Simulation summary

## rutile SnO2 [P42/mnm, no. 136], (001) in-plane biaxial strain of -1.5%
RPBE results
strain energy Es: 4.956 meV/atom
direction-averaged in-plane stress σip (positive for tension): -3.957 GPa

## 4H-SiC [P63mc, no. 186], initial space group P63mc
GFN1-xTB (tight binding) results
E − E(C2): -505.1 meV/atom

## SnGeSi2O8 [Imm2, no. 44], pressurized to 5 GPa
PBE0@PBE results
calculated direct band gap: 5.521 eV

## AlFeBi2O6 [R3, no. 146], (0001) in-plane biaxial strain of +3%
LDA results
remark: not the ground state
largest local magnetic moment (spin contribution): 3.874 μB

## Sn2STe [R-3m]
LDA results
elastic stiffness constant C44: 53.69 GPa
Hill-averaged Poisson ratio: 0.246
polycrystalline P-wave velocity: 4.044 km/s
S-wave velocity of the polycrystalline material: 2.348 km/s
Debye temperature derived from elastic moduli: 259.9 K

## InSbSe2 [I4/mcm, no. 140]
MACE-MPA-0 (machine-learned potential) results
formation energy from the elements: -0.13 eV per atom

## Zr4GeAs7 [Pm]
PBEsol results
mean density of states in a window of roughly ±0.4 eV centred on EF: 0.231 states/eV per atom

## Sb2RuCoO6 [P4mm, no. 99]
LDA+U results
calculated band-gap energy: 0.00 eV